HSE06 hybrid DFT gives the (11-20) surface plane of CrTi3N4 (R-3m, No. 166) (film thickness 5.9 Å) a net magnetic moment μ of 0.3 μB/atom.
DFT (PBEsol) gives Y2Fe3Si (P63/mmc) a net magnetic moment μ of 0.7 μB/atom.
r2SCAN meta-GGA gives neutral interstitial gallium in GaRuSr4O8 (Cmmm, No. 65) (supercell size: 28 atoms) (remark: not the ground state) a total spin moment ms of the cell of 3 μ_B and a maximum local spin moment of 1.115 μ_B.
HSE06 hybrid DFT predicts that a neutral Pt-on-La antisite (next to 3 Pt) in La8IrPt5 (I-4) (28-atom cell) has a near-Fermi-level density of states (DOS, window half-width ≈ 0.4 eV) of 0.577 states/eV per atom.
N12 gives NiRh3B2 (C2/m, No. 12) a near-Fermi-level density of states (DOS, window half-width ≈ 0.4 eV) of 0.641 states/eV per atom.
DFT (PBEsol) predicts that Ru3CoNiAl5 (P4mm) has a near-Fermi-level density of states (DOS, window half-width ≈ 0.4 eV) of 0.580 states/eV per atom.
SOGGA11 predicts that DyLiCs2Br6 (P4/mmm, No. 123) has a net magnetic moment μ of 0.5 μB/atom.
HSE03 gives Ga5Sc4Ca (P4/mmm, No. 123) a near-Fermi-level density of states (DOS, window half-width ≈ 0.2 eV) of 0.407 states/eV per atom.